| formula | case | method | remark | surface stress along the cell's 6.08 Å edge (positive if tensile) [N/m] | surface stress perpendicular to the cell's 6.08 Å edge (positive if tensile) [N/m] | magnitude of the shear surface stress along the cell's 6.08 Å edge [N/m] |
|---|---|---|---|---|---|---|
| free-standing β-Ga₂O₃ (-201) slab (C2/m phase) with 6 cation layers | 4 HF adsorbed per side per 45 Å², (2×1) surface unit cell, indices of the 12.2 × 3.0 × 5.8 Å bulk cell | r2SCAN+rVV10 | not checked against measurements | 1.70 | 0.93 | 0.03 |